Calculations on Al2 As2 In1 P1 in #119 (at 1 GPa) with GLLB-SC yield a hole mass (harmonic mean over directions) of 0.264 m_e.
With SCAN, we obtain for Ag1 Hf2 Ir1 Sn2 in #160 (-0.8% uniaxial strain along [1-100]) a hole mass (harmonic mean over directions) of 0.462 m_e.
Calculations on Al1 Ga2 P2 Sb1 in #44 with DFT (LDA) yield a hole mass (harmonic mean over directions) of 0.182 m_e, a shear modulus (Hill average) of 44.54 GPa and a Young's modulus (Hill average) of 111.7 GPa.
Calculations on Al1 In1 N4 Sc2 in #8 with DFT-PBE yield a hole mass (harmonic mean over directions) of 0.491 m_e.
With DFT-PBE, we obtain for tantalum pentoxide in #8 (+1.6% uniaxial strain along [001]) a hole mass (harmonic mean over directions) of 2.282 m_e, an energy relative to the unstrained cell of 2.741 meV/atom and a uniaxial stress, positive in tension of 4.384 GPa.
Calculations on Cd2 F6 Zn1 in #71 (at 12 GPa) with DFT-PBE (remark: doubtful) yield a hole mass (harmonic mean over directions) of 3.350 m_e.
With DFT-PBE, we obtain for indium fluoride in #62 (on the lattice of BiF3) (remark: doubtful) a hole mass (harmonic mean over directions) of 3.096 m_e.
Calculations on ordered Ge₂.₅Sn₀.₅N₄ in #82 with DFT-PBEsol (remark: doubtful) yield a hole mass (harmonic mean over directions) of 1.536 m_e.